compound & space group & method & remark & calculated VBM–CBM gap [eV] \\
\hline
Gd2 O6 W1 & P2₁2₁2₁, No. 19 & hybrid DFT (HSE06) & - & 4.95 \\
Li1 O2 Rb5 Se1 & P4/mmm, No. 123 & r²SCAN+rVV10 & - & 1.10 \\
Ga3 Ru1 Ti6 & P2₁/m, No. 11 & DFT (r2SCAN) & - & 0.00 \\
Ni1 S4 Ti1 V1 & Cm, No. 8 & hybrid DFT (HSE06) & - & 0.73 \\
Ga3 Mg1 Zn2 & R-3m, No. 166 & DFT (r2SCAN) & - & 0.00 \\
InSiS3 & P-31m & hybrid DFT (HSE06) & - & 2.11 \\
Ag1 Ga2 Zr1 & P4/mmm, No. 123 & DFT (r2SCAN) & - & 0.00 \\
Cs2 F5 Na1 O1 Ti1 & I4mm, No. 107 & hybrid DFT (HSE06) & - & 5.94 \\
Ag2NiCr3Se8 & R-3m & hybrid DFT (HSE06) & - & 0.00 \\
Br8 In1 Na2 Pu1 & P2/m, No. 10 & hybrid DFT (HSE06) & - & 2.91 \\
As2 Co8 O16 Te1 & P2₁/c, No. 14 & r²SCAN+U & - & 1.72 \\
Mg2 Na2 O12 S3 & C2/c, No. 15 & DFT (r2SCAN) & - & 6.28 \\
B2 Cl8 Cs1 Tl1 & R-3, No. 148 & r²SCAN+rVV10 & - & 5.22 \\
Cu1 O1 P1 U1 & P4/nmm, No. 129 & hybrid DFT (HSE06) & HSE06 closes the semilocal gap, though in our runs on magnetic salts it nearly always widened so narrow a gap, so its electrons may have settled in another state & 0.00 \\
Mg2Ta2VO8 & C2/c & hybrid DFT (HSE06) & - & 2.56 \\
Ca2Fe2O5 & Ima2 & hybrid DFT (HSE06) & - & 3.22 \\